DFT results

compound, symmetry, case, theory, remark, result
pristine Ru(0001), -, "reaction [C5H14NSi]* + Hf(NEtMe)4 → NEtMe* + [C5H14NSi]Hf(NEtMe)3* (Hf(NEtMe)4 = tetrakis(ethylmethylamido)hafnium) at a full inhibitor layer of (dimethylamino)trimethylsilane (bound by SiMe3(NMe2) → SiC5H14N* + ½ H2; 1.9 per nm²), lateral cell area: 1.57 nm²", r²SCAN+rVV10, not checked against measurements, energy change of reaction from isolated reactants to adsorbed products 0.14 eV
cluster of 5 Pd atoms on W(110), -, unreacted adsorbed state, r²SCAN+rVV10, this method missed its lab check, energy of the heaped or upright form less the flat-lying form 1.95 eV
the fifth transition state in the aqueous cleavage of the Ti-O bond of Ti(OH)3-OTi(OH)3 (a cluster model of TiO2) by H2O2 (keeping its O-O bond), -, "3 further explicit waters, etchant at 1 mol/L, a path on which the metal first binds the new group; at this point: Ti-O breaks", B3LYP-D4/C-PCM, -, Ti–O distance to the leaving group 2.903 Å; magnitude of the imaginary frequency ν‡ 81 cm⁻¹
CrB-type YSi, Cmcm, "(001) top surface, current along [100], single crystal with fully diffuse surfaces", r²SCAN + a Boltzmann size-effect model, not checked against measurements; its bulk resistivity comes from a calculation that missed its lab check, resistivity of a 5 nm wide square wire at 295 K 223 μΩ cm; resistivity of a 10 nm wide square wire at 295 K 146 μΩ cm; resistivity of a 20 nm wide square wire at 295 K 108 μΩ cm